Within HSE06, an interstitial carbon atom adjacent to carbon on a lattice site in elemental silicon (charge 0, spin 1, about D2d symmetry, nucleus: Si with 4 Si at 2.35 to 2.36 Å, 7.22 Å from the atom with the most spin, mean of 8 alike) is found to have an atomic spin population (Voronoi partitioning) of 0.007 electrons, a s-projected spin magnetization within the atom's PAW sphere of 0.001 electrons and a p-orbital spin population in the atom's PAW sphere of 0.002 electrons.